DFT results

formula  space group  case  functional  result
Sr2Pd2Sb (021) surface  C2/c  -  r2SCAN+rVV10  surface energy 0.94 J/m2
W2O3I4  C2/m  -  r2SCAN+D4  energy of formation -1.16 eV/atom
Li2ZrN2  P-3m1  -  DFT-r2SCAN  bulk modulus 143 GPa
4H-SiC  P6_3mc  Ga(Si)  the study of a defect (r2SCAN, against HSE06's band edges, with one trapped carrier's self-interaction removed)  defect's formation energy in mid-gap, under the growth that favours it 1.18 eV; defect's formation energy in mid-gap on its cheapest site, under the growth that favours it 1.18 eV
SrLaGaO4  P2_12_12_1  -  r2SCAN+U ΔSCF, scaled to measurement  estimated energy of Ce³⁺'s lowest 4f-5d absorption 3.43 eV
CuBS2  I-42d  neutral Cu vacancy, Cu-rich  DFT-r2SCAN  defect formation energy 0.42 eV
NaGd2CuS4  Cmcm  -  DFT-r2SCAN  theoretical band gap 1.19 eV
Mn3Al2Si3O12  Ia-3d  -  r2SCAN+U  lowest optical vibration at Γ 103 cm⁻¹